uncovered (111) face of iridium, surface Ir atom (bonded to 9 Ir, and to Sn of the adsorbate; 0.1 Å above the adsorbate-free surface's top heavy atom) beside reacted SnCl4 (split into Cl3Sn (on Ir) and Cl (on Ir)), adsorbed at a surface density of 0.98 × 10¹⁴ per cm² by r2SCAN on r2SCAN+rVV10 geometries (remark: other products may be lower) → Bader charge on Ir in the ground state -0.31 e, Q_Bader of Ir (final state, incl. core-hole charge) -0.44 e